Calculated properties

| Formula | Symmetry | Case | Functional | Remark | Result |
|---|---|---|---|---|---|
| Hf2AgCd | P4mm, #99 | -1.5% biaxial strain in the (001) plane | DFT-PBE | - | lattice constant a 3.151 Å; lattice constant c 8.328 Å |
| SnSiC2 | P-4m2, #115 | - | MACE-MPA-0 (machine-learned potential) | - | shear modulus (Hill average) 84.54 GPa; Young's modulus (Hill average) 213.8 GPa; highest zone-centre vibration of the computed cell 692.9 cm⁻¹; energy of mixing from SiC and SnC in the F-43m structure 64.57 meV/atom; Poisson's ratio (Hill average) 0.265; longitudinal speed of sound in a polycrystal 7.037 km/s |
| InGaAs2 | P3m1, #156 | neutral missing As atom (next to 4 In), 32-site supercell | DFT (LDA) | - | computed gap between filled and empty levels 0.000 eV |
| Li2CdMn3O8 | R-3m, #166 | Be on the Li site, substituted fraction x = 1/4 | DFT-PBE | - | lattice constant a 5.718 Å; lattice constant c 16.59 Å; mean distance from the doped site to its 3 nearest neighbours 1.618 Å; change in volume per atom -2.503 % |
| LaBiO2I2 | - | sheet | PBE+rVV10L | doubtful | ionization potential 6.4 eV |
| ZrTaC2 | P4/mmm, #123 | neutral Ta-on-Zr antisite defect, vs. pure elements, 32 atoms/cell | DFT (LDA) | doubtful: it includes the strain energy of another functional's geometry | formation energy 0.7 eV |
| AsFeO3 | R3m, #160 | - | DFT-PBE | - | largest spin moment on one atom 3.765 μB |
| wurtzite germanium carbide | P6_3mc, #186 | - | PET-MAD-S 1.6 (machine-learned potential) | - | volume 12 Å³/atom |